Compound  Space group  System  Functional  Remark  Result
diamond-cubic Ge  Fd-3m  vacancy of Ge next to interstitial F, in its lowest form at each charge  DD-r2SCAN  -  lowest principal elastic dipole moment at charge 0 (positive sign: defect expands the lattice) -12.0 eV; middle principal value of the elastic dipole tensor P_ij at q = 0 (positive = expands the crystal) 0.2 eV; P_1 in the 0 charge state (elastic dipole principal values ordered P_1 ≥ P_2 ≥ P_3, positive for dilatation of the crystal) 7.3 eV
2H-AlN  -  technetium-on-aluminum substitution, spin state with total moment 0 μB for defect charge 0 and 1 μB for defect charge -1, metastable form of the defect at charge -1  DD-r2SCAN  a lower electronic state was found; such barriers missed their lab check, and real ones can be far lower  Marcus barrier for electron capture in charge state 0 0.37 eV